First-principles data

| Compound | Space group | Method | Remark | Directionally averaged hole effective mass (harmonic mean) [m₀] |
|---|---|---|---|---|
| WTeMo2O12 | P4 | r²SCAN | doubtful | 1.841 |
| monoclinic Hf2S6Ti | C2/m | DFT-LDA | - | 0.623 |